crystal	symmetry	theory	color coordinate L*	color coordinate a*	b* coordinate in CIELAB colour space	CIE 1976 a,b chroma
ZrTi3Fe2	P4/mmm	r2SCAN	79	2	3	3
Ba2GeN2	Cmce	r2SCAN	56	-1	-4	4
AgGaAl2	P4/mmm	r2SCAN	93	1	-1	1
GdS	Fm-3m	r2SCAN	88	-5	20	21
La2ScGa	P21/m	r2SCAN	81	0.00	1	1
Sc5Ru4In	P4/mmm	r2SCAN	74	-4	5	6
YSc3Cu4	P4/mmm	r2SCAN	71	0.00	15	15
Ba2Au7Ga	P-4m2	r2SCAN	80	0.00	8	8
Sc4Pd3Sn	R-3m	r2SCAN	69	4	6	8
Y4ScS7	Cm	r2SCAN	48	-1	-9	9
FeNi6Pd	P4/mmm	r2SCAN	87	-2	2	3
CaAuZn4	Cmcm	r2SCAN	92	-2	5	6